Simulation summary

At the r²SCAN level, TaCuZn in I4mm, No. 107 shows an energy of formation of -0.03 eV/atom.
According to r²SCAN+rVV10, C9H12N2O5 in P21 has an energy of formation of -0.47 eV/atom.